- YNiGa$_2$ (Cmcm): r2SCAN density 6.95 g/cm^3, formation energy with respect to competing phases 15 meV/atom, cohesion energy 4.31 eV atom⁻¹, electronic density of states at the Fermi level N(E$_F$) 0.35 per eV per atom